Calculated properties

tetragonal Au2BeO4 (space group P4/nmm) by r2SCAN+rVV10 => formation energy -1.00 eV per atom
rhombohedral Al3Ir5Mg3Os3Sn5Ta8 (space group R3m) by r2SCAN => density 12.78 g/cm³, cohesive energy 6.23 eV/atom
tetragonal Cd5OS4 (space group I-4m2) by r2SCAN => density 5.07 g/cm³, energy above competing phases 48 meV/atom, cohesive energy 2.85 eV/atom
rhombohedral Ge2N4Si (space group R-3) by HSE06 => calculated least direct gap 4.53 eV, calculated band gap with spin-orbit coupling 4.49 eV
cubic PtSrTe (space group P2_13) by r2SCAN+rVV10 => net magnetic moment 0.00 μB per atom
orthorhombic Co5LaSi3 (space group Cmcm) by r2SCAN => volume 14.1 Å³ per atom
tetragonal GeSeTh2(100) slab (space group I4_1/amd) by r2SCAN (remark: on (100), next to Th) => energy of H2's fragments side by side in r2SCAN 0.07 eV
trigonal B7C2P7Si2 (space group P3m1) by r2SCAN+rVV10 => formation energy -0.41 eV per atom
orthorhombic Al2DyO6Sm (space group Pmn2_1) by r2SCAN => bulk modulus 207 GPa
RbTaTeO6 (space group Imma) by HSE06 => calculated least direct gap 4.68 eV, density 6.01 g/cm³, energy above competing phases -92 meV/atom
Ca4ZnO5 (space group I4/m) by HSE06 => calculated least direct gap 4.94 eV
tetragonal Pt8SSi3(001) slab (space group P4/nmm) by the study of adsorption in HSE06 (starting from r2SCAN's structures) => adsorption energy of H by HSE06 -0.48 eV, adsorption energy of S by HSE06 0.15 eV, adsorption energy of H less that of S by HSE06 -0.63 eV
Y3Zr2Sn3 (space group P63/mcm) by r2SCAN => density 6.46 g/cm³, energy above competing phases 9 meV/atom, cohesive energy 4.95 eV/atom, states at Fermi level 0.78 per eV per atom
orthorhombic Ga3Ni2Pt (space group Cmmm) by r2SCAN => volume 15.1 Å³ per atom
orthorhombic Ba2CaH6 (space group Cmce) by r2SCAN+rVV10 => net magnetic moment 0.00 μB per atom
tetragonal AsMg6N2Sb (space group P4/mmm) by HSE06 => calculated band gap 1.82 eV
cubic Fe6MnSi(210) slab (space group Pm-3) by r2SCAN => work function 4.51 eV
orthorhombic GaO(001) slab (space group Pbca) by r2SCAN+rVV10 (remark: about 0.5 eV more on a face of like energy) => semilocal ionisation energy 6.09 eV, semilocal electron affinity 3.88 eV
triclinic MnO16Rb3Rh2Sn5 (space group P-1) by r2SCAN => volume 17.0 Å³ per atom
hexagonal N3ScZr2 (space group P6_3mc) by r2SCAN => volume 11.8 Å³ per atom
trigonal Bi3N6Nb8 (space group P-3) by r2SCAN => volume 15.8 Å³ per atom
TiO2 (space group P-1), (100) surface by r2SCAN => surface energy 0.47 J/m² [experimental value: TiO2 (rutile, P42/mnm): mean surface energy 2.2 J/m² (calorimetry)]
orthorhombic LaNaO4Si (space group Pnma) by HSE06 => calculated least direct gap 6.07 eV, calculated band gap with spin-orbit coupling 6.07 eV
CuAu-type IrNb(101) slab by r2SCAN => work function 4.23 eV